Formula	Symmetry	Case	Functional	Remark	Ionization energy [eV]	measured
PbSb2Te4	R-3m	sheet, 1 layer	rev-vdW-DF2	-	5.29	-
TiSiO₄	Cmmm	(010) surface, d_slab = 6.4 Å	DFT-PBE	-	7.73	-
Sb₂SeSTe	P2/m	free-standing 2D crystal, number of layers: 3	PBE+D3(BJ)	-	5.26	-
BaWO₄	I4₁/amd	(110) surface, d_slab = 11.3 Å	HSE06@PBE	-	8.23	-
GeSi₂	P3̄m1	(112̄0) surface, 7.8 Å layer with hydrogen surface passivation	DFT-PBEsol	-	4.62	-
diamond-cubic Ge	Fd-3m	(110) surface, 12.1 Å film, hydrogen-capped	PBE+D3(BJ)	-	4.34	-
LaBiS₃	P3m1	(112̄0) surface, d_slab = 6.9 Å	LAK	-	5.37	-
hexagonal GaTe	P63/mmc	sheet, 1 layer	PBE+D3	-	5.24	GaTe (C2/m): ionisation energy 4.95 eV
wurtzite AlAs	P63mc	(10-10) surface, 14.0 Å film	rSCAN	-	5.63	AlAs (F-43m): ionisation energy 6 eV
rock-salt PbTe	Fm-3m	(110) surface, 4.6 Å film	vdW-DF2	-	4.74	PbTe (Fm-3m): ionisation energy 5 eV (sum of gap and electron affinity)
Pt3S2Se4	C2/m	sheet, 2 layers	PBE0	-	5.72	-
Bi₂InSbTe₆	-	free-standing 2D crystal	HSE06@PBE	doubtful	5.49	-